Calculated properties

| Crystal | Space group | System | Method | Remark | Result |
|---|---|---|---|---|---|
| a bilayer of GaSe-type Ga2SSe (Se-Ga-Ga-S from the bottom) on GaSe sliding from AbbA BaaB to AbbA CbbC stacking | - | sites lettered from the bottom, anions in capitals, strained to a common lattice | r²SCAN+rVV10 | not checked against measurements; the shear stress is rough | peak interlayer shear stress (out of AbbA BaaB stacking) 266 MPa |
| α-Al$_2$O$_3$ | R$\bar{3}$c, No. 167 | Li-for-Al substitution (LiAl), charge -1, spin 1/2, about C1 symmetry, nucleus: O with 3 Al at 1.80 to 1.86 Å and 1 Li at 2.23 Å, 2.69 Å from the atom with the most spin | r²SCAN on HSE06 geometries | - | C$_Q$(¹⁷O) 3.58 MHz; Voronoi spin population of the atom 0.032 electrons |